DFT results

* wurtzite GaN, F interstitial adjacent to a Ga vacancy defect, charge +1, spin 3/2, about C3v symmetry, nucleus: Ga with 4 N at 1.94 to 1.98 Å, 4.94 Å from the atom with the most spin: r²SCAN on HSE06 geometries (remark: a state with opposed spins is lower; the ground state is unsure) quadrupole coupling eQVzz/h of ⁶⁹Ga 10.2 MHz, net spin on the atom (in its Voronoi cell) 0.001 electrons